compound & system & functional & remark & CBM effective mass [m_e] \\
\hline
cubic double perovskite Sr₂AlNbO₆ & +2.25% biaxial strain in the (111) plane, other dimensions held & DFT-PBEsol & doubtful: the result may have an error that comes from the set-up or the analysis & 0.91 \\